HISS run on Si dangling bond (two O neighbors and one Si neighbor) near the interface between SiO2 and Si0.75Ge0.25(110) pseudomorphically strained to Si, 1.4 Å into the amorphous SiO2 from interface 1, total charge 0, reaction: Si• + NH3 → Si-NH2 + H (remark: one path at one site in one model; the released atom ends up bonded, not free; an end point may not be fully relaxed; more than one step, with one saddle converged; not checked against measurements) finished: activation barrier in the forward direction = 0.19 eV